Computed values

[DFT (r2SCAN)] LaSe2 (lanthanum diselenide) (Pma2), P-on-Se substitution (site 1 of 4), substitution level 1/16: length of lattice vector a = 8.410 Å, length of lattice vector b = 4.240 Å, length of lattice vector c = 8.771 Å, average bond length at the dopant site (5 nearest neighbors) = 2.983 Å, atomic volume change ΔΩ/Ω0 = -0.873 %
[DFT (PBEsol)] wolframite-type scandium niobate, P-on-O substitution (next to 1 Nb and 2 Sc), substitution level 1/16: length of lattice vector a = 4.858 Å, length of lattice vector b = 5.801 Å, length of lattice vector c = 5.140 Å, average bond length at the dopant site (3 nearest neighbors) = 2.429 Å, atomic volume change ΔΩ/Ω0 = 4.644 %
[DFT (r2SCAN)] La4GaSb (C2/c): length of lattice vector a = 9.040 Å, length of lattice vector b = 14.42 Å, length of lattice vector c = 6.312 Å
[DFT (r2SCAN)] Ca2Cu3InGa4 (P-4m2): length of lattice vector a = 4.181 Å, length of lattice vector c = 10.66 Å
[hybrid DFT (HSE06)] RbVN2 (Fd-3m), Nb-on-vanadium substitution, 25% Nb substitution: length of lattice vector a = 8.360 Å, average bond length at the dopant site (4 nearest neighbors) = 1.905 Å, atomic volume change ΔΩ/Ω0 = 5.809 %
[DFT (r2SCAN)] ordered Sn1.5Si1.5N4 (P-6): length of lattice vector a = 8.216 Å, length of lattice vector c = 3.145 Å
[DFT (r2SCAN)] Zr2Co2Ga (C2/m): length of lattice vector a = 8.536 Å, length of lattice vector b = 5.213 Å, length of lattice vector c = 3.984 Å, D_calc = 7.837 g/cm3, average nearest-neighbour interatomic distance = 2.505 Å, average nearest-neighbor distance around Ga (CN = 4) = 2.439 Å
[DFT (r2SCAN)] C14 Mg2Lu: length of lattice vector a = 5.947 Å, length of lattice vector c = 9.685 Å, D_calc = 5.006 g/cm3, average nearest-neighbour interatomic distance = 3.101 Å, shortest interatomic distance d_min = 2.896 Å [observed: a = 5.96, c = 9.71 Å (MgZn2 type)]
[DFT (r2SCAN)] HfIrSb (P-42m): length of lattice vector a = 6.413 Å, length of lattice vector c = 6.233 Å, D_calc = 12.76 g/cm3, average nearest-neighbour interatomic distance = 2.735 Å, average nearest-neighbor distance around Hf (CN = 4) = 2.738 Å
[DFT (r2SCAN)] Ca2MnI6, Br-on-I substitution in a sheet, substitution level 1/24: length of lattice vector a = 7.603 Å, thickness excluding van der Waals radii = 3.533 Å, average bond length at the dopant site (3 nearest neighbors) = 2.862 Å, ΔA_atom/A_atom = -0.557 %
[DFT (r2SCAN)] PtB (platinum monoboride) (R-3m), Cu-on-Pt substitution, substitution level 1/14: length of lattice vector a = 3.066 Å, length of lattice vector c = 16.93 Å, average bond length at the dopant site (4 nearest neighbors) = 2.147 Å, atomic volume change ΔΩ/Ω0 = -1.246 %
[DFT (PBEsol)] WMn4Al (F-43m), Fe substituting for Mn, 1 in 16: length of lattice vector a = 6.573 Å, average bond length at the dopant site (6 nearest neighbors) = 2.332 Å, atomic volume change ΔΩ/Ω0 = 0.055 %
[DFT (PBEsol)] PdAl3 (P21/m), Cd substituting for Al (3-fold site), 2.08% Cd: length of lattice vector a = 3.339 Å, length of lattice vector b = 8.151 Å, length of lattice vector c = 4.954 Å, average bond length at the dopant site (3 nearest neighbors) = 2.773 Å, atomic volume change ΔΩ/Ω0 = 0.789 %
[DFT (r2SCAN)] YRh7 (Fm-3m), Pd substituting for Rh (next to 12 Rh), 1 in 28: length of lattice vector a = 7.809 Å, average bond length at the dopant site (12 nearest neighbors) = 2.786 Å, atomic volume change ΔΩ/Ω0 = 0.343 %
[DFT (r2SCAN)] V3B2 (P4/mbm), Cu-on-vanadium substitution (6-fold site), 8.33% Cu substitution: length of lattice vector a = 5.694 Å, length of lattice vector c = 3.020 Å, average bond length at the dopant site (6 nearest neighbors) = 2.291 Å, atomic volume change ΔΩ/Ω0 = 0.172 %
[hybrid DFT (HSE06)] CaSnAs2O8 (C2/m): length of lattice vector a = 8.247 Å, length of lattice vector b = 5.532 Å, length of lattice vector c = 7.262 Å